Formula  Symmetry  Method  Cohesive energy by AFQMC per volume [eV/Å³]
Be2SiON2  Cmc2_1, no. 36  derived from r2SCAN and from AFQMC on cohesion (with the RPA's size correction)  0.761
MgSi(BO3)2  R-3  derived from r2SCAN and from AFQMC on cohesion (with the RPA's size correction)  0.773
Be3WMo2N6  Cm  derived from r2SCAN and from AFQMC on cohesion (with the RPA's size correction)  0.642
Be3WN4  P6_3mc, no. 186  derived from r2SCAN and from AFQMC on cohesion (with the RPA's size correction)  0.649
calcium magnesium oxide (CaMgO2)  Pmmn, no. 59  derived from r2SCAN and from AFQMC on cohesion (with the RPA's size correction)  0.454
orthorhombic magnesium tin nitride  -  derived from r2SCAN and from AFQMC on cohesion (with the RPA's size correction)  0.302